DFT (r2SCAN) predicts that SrLa2O4 (space group Fd-3m) has a ρ of 5.19 g cm⁻³, an E_hull (compound itself excluded from the hull) of 72 meV/atom and a cohesive energy of 6.41 eV atom⁻¹.